Simulation summary

1. Ti2NbB4 in Immm, orthorhombic, Sn-on-Nb substitution (Sn_Nb), 1-in-5 replacement: r²SCAN density of states N(E) averaged over approximately EF ± 0.4 eV 0.273 states/eV per atom
2. Li5NBr2 in Immm: LDA (remark: doubtful: it includes the strain energy of another functional's geometry) ΔEf -1.21 eV atom⁻¹
3. La3RhAl3Sn2 in P-62m, hexagonal, (10-10) surface, 19.3 Å thick layer: HSE theoretical band-gap energy 0.00 eV
4. BaCaC2O6 in P21/m, monoclinic, Si-on-C substitution (Si_C) (site 2 of 2), 1-in-8 replacement: DD-r2SCANH theoretical largest energy gap near the Fermi level 8.841 eV, theoretical E_gap (HOMO-LUMO) 8.841 eV
5. Y4Ir4Ga in C2/m: TM density of states N(E) averaged over approximately EF ± 0.4 eV 0.589 states/eV per atom
6. huanzalaite (magnesium tungstate), S-on-O substitution (S_O) (next to 1 W), 1-in-16 replacement: HSE lattice parameter a 4.878 Å, b lattice parameter 6.068 Å, length of lattice vector c 4.895 Å, mean nearest-neighbor distance dNN of the dopant site 2.164 Å, atomic volume change ΔΩ/Ω0 9.792 %
7. CaB2O4 (calcium metaborate) in P1, triclinic: HSE lattice parameter a 5.180 Å, b lattice parameter 11.96 Å, length of lattice vector c 4.765 Å
8. Cd2ZnSeTe2 in Cm, monoclinic, Br-on-Se substitution (Br_Se), 1-in-6 replacement: LDA (remark: doubtful: it includes the strain energy of another functional's geometry) substitution energy E_sub 0.65 eV
9. Ca5SbP2 in I4/mcm, tetragonal: r²SCAN density of states N(E) averaged over approximately EF ± 0.4 eV 0.272 states/eV per atom
10. Zr2TiGa2 in P4/mbm, tetragonal, (100) surface, 7.0 Å thick layer: r²SCAN vacuum work function 3.80 eV
11. WMo2O6 in P42/mnm, tetragonal: HSE density of states N(E) averaged over approximately EF ± 0.4 eV 0.250 states/eV per atom
12. LaCo2P2 in P4/nmm, tetragonal: r2SCAN+rVV10 theoretical band-gap energy 0.00 eV; vs experiment: LaCo2P2 (I4/mmm): band gap = 0 eV (a metal, no gap)